formula  space group  functional  excess of the RPA's formation energy over the functional's [eV per atom]
ZnAl2S4  Fd-3m  derived from our DFT code (r2SCAN) and from the RPA on formation and cohesion (on r2SCAN's orbitals)  -0.10
Sc2SeS  R3m  derived from ABINIT (r2SCAN) and from the RPA on formation and cohesion (on r2SCAN's orbitals)  0.06
FeAsTe  P21212  derived from our DFT code (r2SCAN) and from the RPA on formation and cohesion (on r2SCAN's orbitals)  -0.17
FePTe  P21/c  derived from our DFT code (r2SCAN) and from the RPA on formation and cohesion (on r2SCAN's orbitals)  -0.12
SrCuN  P42/mmc  derived from VASP (r2SCAN) and from the RPA on formation and cohesion (on r2SCAN's orbitals)  0.05
nantokite (CuCl)  -  derived from VASP (SCAN) and from the RPA on formation and cohesion (on r2SCAN's orbitals)  -0.10
FeSe2  Pa-3  derived from our DFT code (r2SCAN) and from the RPA on formation and cohesion (on r2SCAN's orbitals)  -0.14
YPd15Sn4  P4/mmm  derived from VASP (r2SCAN) and from the RPA on formation and cohesion (on r2SCAN's orbitals)  -0.08
CuGaCl4  I-4  derived from VASP (r2SCAN) and from the RPA on formation and cohesion (on r2SCAN's orbitals)  -0.01
baddeleyite-type ScOF  -  derived from VASP (r2SCAN) and from the RPA on formation and cohesion (on r2SCAN's orbitals)  0.06